Ti4Cr (I4/m)
functional: DFT-r2SCAN
theoretical density: 5.057 g/cc
mean nearest-neighbor separation: 2.566 Å
lattice parameter along the a axis: 7.188 Å
lattice constant c: 3.094 Å
average of the 14 shortest interatomic distances from the Ti site: 2.957 Å

monoclinic NbRuV (Cm)
functional: DFT-PBEsol
theoretical density: 9.273 g/cc
mean nearest-neighbor separation: 2.641 Å
mean V–neighbor distance (8 nearest neighbors): 2.651 Å
mean Nb–neighbor distance (8 nearest neighbors): 2.690 Å

orthorhombic NbNi2Ti3 (Fmm2)
functional: DFT-r2SCAN
theoretical density: 6.605 g/cc
mean nearest-neighbor separation: 2.528 Å
lattice parameter along the a axis: 4.882 Å
unit cell dimension b: 8.943 Å
lattice constant c: 8.152 Å
average of the 15 shortest interatomic distances from the Ti site: 2.941 Å

BaSr2Mg2O5 (C2/m)
functional: DFT-r2SCAN
theoretical density: 4.925 g/cc
mean nearest-neighbor separation: 2.304 Å
lattice parameter along the a axis: 11.81 Å
unit cell dimension b: 3.367 Å
lattice constant c: 8.472 Å
angle β between the conventional lattice vectors a and c: 118.0 °

ZrCuAuZn (F-43m)
functional: DFT-r2SCAN
theoretical density: 10.61 g/cc
mean nearest-neighbor separation: 2.767 Å
lattice parameter along the a axis: 6.391 Å
average of the 12 shortest interatomic distances from the Cu site: 2.910 Å

orthorhombic SiSr2Zn (Amm2)
functional: DFT-r2SCAN
theoretical density: 3.753 g/cc
mean nearest-neighbor separation: 2.910 Å
lattice parameter along the a axis: 4.333 Å
unit cell dimension b: 4.659 Å
lattice constant c: 11.78 Å
average of the 2 shortest interatomic distances from the Zn site: 2.534 Å

tetragonal CaO6PtSrTi (I-4)
functional: DFT-HSE06
theoretical density: 6.658 g/cc
mean nearest-neighbor separation: 2.054 Å
lattice parameter along the a axis: 5.447 Å
lattice constant c: 7.846 Å
mean Sr–neighbor distance (12 nearest neighbors): 2.753 Å
mean Ca–neighbor distance (12 nearest neighbors): 2.747 Å

trigonal MoN2V (P312)
functional: DFT-r2SCAN
theoretical density: 7.815 g/cc
mean nearest-neighbor separation: 2.091 Å
lattice parameter along the a axis: 4.853 Å
lattice constant c: 5.467 Å
average of the 6 shortest interatomic distances from the V site: 2.088 Å

CdZn4SSe4 (Imm2)
functional: DFT-PBEsol
theoretical density: 5.271 g/cc
mean nearest-neighbor separation: 2.430 Å
lattice parameter along the a axis: 3.995 Å
unit cell dimension b: 3.996 Å
lattice constant c: 28.49 Å
average of the 4 shortest interatomic distances from the Zn site: 2.419 Å

orthorhombic Al5N2P3 (Imm2)
functional: DFT-r2SCAN
theoretical density: 2.695 g/cc
mean nearest-neighbor separation: 2.056 Å
lattice parameter along the a axis: 3.543 Å
unit cell dimension b: 17.83 Å
lattice constant c: 4.990 Å
average of the 4 shortest interatomic distances from the P site: 2.329 Å

TaVGe (Imma)
functional: DFT-r2SCAN
theoretical density: 11.24 g/cc
mean nearest-neighbor separation: 2.631 Å
lattice parameter along the a axis: 4.942 Å
unit cell dimension b: 5.167 Å
lattice constant c: 7.044 Å
average of the 6 shortest interatomic distances from the Ge site: 2.534 Å

hexagonal AlGe2Zr6 (P-62m)
functional: DFT-r2SCAN
theoretical density: 6.418 g/cc
mean nearest-neighbor separation: 2.830 Å
lattice parameter along the a axis: 7.480 Å
lattice constant c: 3.842 Å
average of the 9 shortest interatomic distances from the Ge site: 2.918 Å

Pt3S5O (R3)
functional: r²SCAN+D3(BJ)
theoretical density: 8.063 g/cc
mean nearest-neighbor separation: 2.269 Å
lattice parameter along the a axis: 6.013 Å
lattice constant c: 15.03 Å
mean O–neighbor distance (3 nearest neighbors): 2.157 Å
mean S–neighbor distance (3 nearest neighbors): 2.363 Å

rhombohedral Al2As3Ga (R3)
functional: DFT-HSE06
theoretical density: 4.202 g/cc
mean nearest-neighbor separation: 2.458 Å
lattice parameter along the a axis: 6.944 Å
lattice constant c: 19.78 Å
mean As–neighbor distance (4 nearest neighbors): 2.461 Å

monoclinic AsSbSeTe2 (Cm)
functional: r²SCAN+D3(BJ)
theoretical density: 5.923 g/cc
mean nearest-neighbor separation: 2.686 Å
lattice parameter along the a axis: 14.49 Å
unit cell dimension b: 4.066 Å
lattice constant c: 10.16 Å
angle β between the conventional lattice vectors a and c: 96.10 °

monoclinic Na2SbTe4Y (P2/m)
functional: DFT-r2SCAN
theoretical density: 4.999 g/cc
mean nearest-neighbor separation: 3.128 Å
lattice parameter along the a axis: 7.697 Å
unit cell dimension b: 4.417 Å
lattice constant c: 7.915 Å
angle β between the conventional lattice vectors a and c: 108.7 °

orthorhombic titanium monoaluminide (Cmcm)
functional: DFT-r2SCAN
theoretical density: 3.805 g/cc
mean nearest-neighbor separation: 2.649 Å
lattice parameter along the a axis: 2.995 Å
unit cell dimension b: 10.43 Å
lattice constant c: 4.181 Å
average of the 9 shortest interatomic distances from the Al site: 2.746 Å
experimental value: TiAl (γ, L1_0, P4/mmm): density 3.837 g/cm³

CaAu2AgZn2 (P-3m1)
functional: DFT-r2SCAN
theoretical density: 9.775 g/cc
mean nearest-neighbor separation: 2.737 Å
lattice parameter along the a axis: 4.481 Å
lattice constant c: 6.572 Å
average of the 14 shortest interatomic distances from the Ca site: 3.233 Å

monoclinic Nb8NiRu3 (C2/m)
functional: DFT-r2SCAN
theoretical density: 9.321 g/cc
mean nearest-neighbor separation: 2.736 Å
lattice parameter along the a axis: 9.075 Å
unit cell dimension b: 9.038 Å
lattice constant c: 5.304 Å
angle β between the conventional lattice vectors a and c: 115.2 °

L12 PtNi3 (Pm-3m), +1.5% biaxial strain in the (001) plane
functional: DFT-r2SCAN
theoretical density: 12.79 g/cc
mean nearest-neighbor separation: 2.560 Å
d_min(Pt–first shell): 2.560 Å
largest Pt–ligand distance in the first coordination shell: 2.600 Å
out-of-plane strain ε⊥ for the (001) orientation: -1.654 %

rhombohedral La2NiSn (R3m)
functional: DFT-r2SCAN
theoretical density: 7.432 g/cc
mean nearest-neighbor separation: 2.890 Å
lattice parameter along the a axis: 4.570 Å
lattice constant c: 16.87 Å
average of the 3 shortest interatomic distances from the Ni site: 2.670 Å

tetragonal MoRh (P4/mmm)
functional: DFT-r2SCAN
theoretical density: 11.35 g/cc
mean nearest-neighbor separation: 2.732 Å
lattice parameter along the a axis: 2.732 Å
lattice constant c: 3.898 Å
average of the 12 shortest interatomic distances from the Rh site: 2.740 Å

tetragonal Au4CsP2Rb (I-4m2)
functional: DFT-PBEsol
theoretical density: 6.992 g/cc
mean nearest-neighbor separation: 2.688 Å
lattice parameter along the a axis: 5.954 Å
lattice constant c: 14.31 Å
average of the 20 shortest interatomic distances from the Cs site: 4.218 Å

rhombohedral Bi2MgO6Zr (R-3)
functional: DFT-r2SCAN
theoretical density: 7.633 g/cc
mean nearest-neighbor separation: 2.161 Å
lattice parameter along the a axis: 5.754 Å
lattice constant c: 14.33 Å
average of the 6 shortest interatomic distances from the Mg site: 2.125 Å